Computed values

crystal  space group  method  result
monoclinic Ti3TaC3Sb2  P21/m  DFT-r2SCAN  ρ_calc 7.34 g/cm³; energy relative to the most stable decomposition products 10 meV atom⁻¹; energy of cohesion 6.31 eV per atom; electronic density of states at the Fermi level N(EF) 0.39 per eV per atom
orthorhombic Li4Fe3CrO8  C222  r²SCAN+U  ρ_calc 4.40 g/cm³; energy relative to the most stable decomposition products 15 meV atom⁻¹
tetragonal ordered BeTe0.25Se0.75  I-42m  r²SCAN+rVV10  modulus of rigidity (G) 53 GPa; Young's modulus E 128 GPa
triclinic Cs24Sn7As2Te23  P1  HSEsol  calculated band gap 1.1 eV